Simulation summary

PBE+D3(BJ) gives W-site Ta (site 4 of 4) in ordered WS$_{1.25}$Se$_{0.75}$ [P3m1] (substituted fraction x = 1/12) (remark: doubtful) a net spin magnetisation per cell of 0.205 μB and a largest local magnetic moment (spin contribution) of 0.034 μB.
PET-OMat-S (machine-learned potential) predicts that ordered Sn$_{0.375}$Si$_{0.625}$ [P$\bar{4}$3m] has an aggregate compressional wave velocity V$_{P}$ of 5.277 km s⁻¹, a polycrystalline transverse sound velocity of 3.084 km s⁻¹ and an elastic Debye temperature θ$_{D}$ of 344.7 K.